First-principles data

Compound & Symmetry & System & Method & Result \\
\hline
cinnabar-type HgO & - & - & r²SCAN+D3(BJ) & ΔE (vs. Pnma phase) 2.65 meV/atom \\
trigonal ordered Mg0.5Cd0.5Se & P3m1, no. 156 & using the MgZnSe2 cell parameters & DFT-PBE & calculated smallest direct gap 1.787 eV \\
monoclinic ordered PdGe0.5Si0.5 & P2_1/m, no. 11 & - & SevenNet-0 (machine-learned potential) & K0 118 GPa \\
Hf5C2N3 & R-3m & - & MACE-MPA-0 (machine-learned potential) & formation energy per atom -1.5 eV per atom \\
monoclinic AgAsBr4 & C2/m, no. 12 & - & vdW-DF-cx & calculated band-gap energy 1.0 eV \\
orthorhombic BiSbO4 & Cmmm, no. 65 & under uniaxial strain of +2.4% in the [001] direction, other dimensions fixed & DFT-PBE & minimum optical phonon frequency ω_min at the Γ point (imaginary modes negative) 85.54 cm⁻¹; ⟨ε∞⟩ 6.694 \\
tetragonal Sn6S3Se2Te & P4/mmm, no. 123 & using the Pb6S3Se2Te cell parameters & DFT-PBE & calculated band-gap energy 0.0 eV \\
HfWN2 & P-6m2 & - & DFT-PBEsol & near-Fermi-level density of states (DOS, window half-width ≈ 0.2 eV) 0.182 states/eV per atom; average vF 2.780 10⁵ m/s \\